With an optimally tuned hybrid (PBE-based, with a spin-orbit correction), we obtain for Cd₂Si₂AsP₃ (space group No. 5) a theoretical excess of the least direct gap over the band gap, by the optimally tuned hybrid of 0.00 eV.
With an optimally tuned hybrid (PBE-based, with a spin-orbit correction), we obtain for Ca₅Ga₂As₆ (space group No. 55) a theoretical excess of the least direct gap over the band gap, by the optimally tuned hybrid of 0.00 eV.